When NiSi (Pnma) is measured, the formation enthalpy is -20.6 kcal/mol (298 K). Within GGA-PBE, B20 NiSi [P2_13] (remark: doubtful: it includes the strain energy of another functional's geometry) is found to have a formation energy of -0.38 eV per atom.
Within PET-OMat-S (machine-learned potential), the niobium vanadium silicide NbVSi2 [Cmmm] is found to have a formation energy of -0.27 eV per atom.
the titanium tin oxide Ti2Sn3O10 [Cmmm] was studied in MACE-MPA-0 (machine-learned potential), where its formation energy equals -2.34 eV per atom.
In the lab, CdCl2 (R-3m) shows a formation enthalpy of -389 kJ/mol, or -1.344 eV/atom (298 K). the cadmium chloride CdCl2 [P-3m1] was studied in PBE+D3(BJ), where its formation energy equals -1.18 eV per atom.
Within rSCAN, InGaBN3 [Cmcm] (remark: doubtful: it includes the strain energy of another functional's geometry) is found to have a formation energy of -0.08 eV per atom.
Within vdW-DF2, AlBN2 [P-6m2] is found to have a formation energy of -0.82 eV per atom.
ordered GaAs0.5Sb0.5 [P3m1] was studied in MACE-MPA-0 (machine-learned potential), where its formation energy equals -0.23 eV per atom.
Mg2Co3Ni3C2 [P-4m2] was studied in GGA-PBEsol, where its formation energy equals -0.15 eV per atom.
In the lab, GaAgTe2 (I-42d) shows a formation enthalpy of -119.6 kJ/mol, or -0.3099 eV/atom (298 K, EMF). Within PET-OMat-S (machine-learned potential), the gallium silver telluride GaAgTe2 [P-42_1m] is found to have a formation energy of -0.09 eV per atom.
Within PET-OMat-S (machine-learned potential), TaCu intermetallic [Pm-3m] (started as CsCl type) is found to have a formation energy of 0.19 eV per atom.
Within GGA-PBEsol, the niobium titanium oxide NbTi3O8 [C2/m] is found to have a formation energy of -3.03 eV per atom.
the sodium gallium zirconium oxide NaGaZr2O6 [P4/mmm] was studied in GGA-PBE (remark: doubtful: it includes the strain energy of another functional's geometry), where its formation energy equals -2.25 eV per atom.
WSnS2Se2 [P3m1] was studied in DFT-LDA (remark: doubtful: it includes the strain energy of another functional's geometry), where its formation energy equals -0.35 eV per atom.
the titanium tantalum tungsten silicide TiTaWSi6 [P2] was studied in SevenNet-l3i5 (machine-learned potential), where its formation energy equals -0.46 eV per atom.
HgCdSSe [R3m] was studied in GGA-PBE, where its formation energy equals -0.41 eV per atom.
Al4P2AsSb [R3m] was studied in PBE+D3(BJ) (remark: doubtful: it includes the strain energy of another functional's geometry), where its formation energy equals -0.36 eV per atom.
Within PBE+D3(BJ), ordered GaSe0.5S0.5 [P3m1] is found to have a formation energy of -0.64 eV per atom.
Within PBE+D3(BJ), the indium gallium aluminum antimonide In2Ga2AlSb5 [Imm2] is found to have a formation energy of -0.08 eV per atom.
In4P2AsSb [P-42m] was studied in r²SCAN (remark: doubtful: it includes the strain energy of another functional's geometry), where its formation energy equals -0.31 eV per atom.
Within DFT-LDA, the lanthanum scandium aluminum oxide La2ScAlO6 [P4/mmm] is found to have a formation energy of -3.71 eV per atom.
the lanthanum palladium cobalt silicide La2PdCoSi4 [Amm2] was studied in WC (remark: doubtful: it includes the strain energy of another functional's geometry), where its formation energy equals -0.74 eV per atom.
AgH4SbO4 [P2/m] was studied in LAK (remark: doubtful: it includes the strain energy of another functional's geometry), where its formation energy equals -0.91 eV per atom.
Within optB88-vdW, MoW3Se4Te4 [Pmm2] (remark: doubtful: it includes the strain energy of another functional's geometry) is found to have a formation energy of -0.26 eV per atom.
TaRuO4 [P21/c] was studied in GGA-PBE, where its formation energy equals -1.78 eV per atom.